{"compound": "alpha-aluminum oxide", "space_group": "R-3c", "system": "vacancy–F defect pair (Vac_{Al}–F_{O}), charge 0, spin 1, about C1 symmetry, nucleus: Al with 6 O at 1.82 to 1.98 Å, 1.93 Å from the atom with the most spin", "method": "PBEsol on HSE06 geometries", "remark": "the isotropic part lacks core polarization", "isotropic ²⁷Al hyperfine coupling a [MHz]": -9.28, "axial ²⁷Al hyperfine coupling b (A∥ = a + 2b) [MHz]": 0.45}
{"compound": "aluminum nitride", "system": "As dopant on an Al site, charge -3, spin 1/2, about C1 symmetry, nucleus: Al with 4 N at 1.86 to 1.90 Å, 4.8 Å from the atom with the most spin", "method": "r2SCAN on HSE06 geometries", "remark": "this charge is never the stable one; the isotropic part lacks core polarization", "isotropic ²⁷Al hyperfine coupling a [MHz]": 18.3, "axial ²⁷Al hyperfine coupling b (A∥ = a + 2b) [MHz]": 1.52}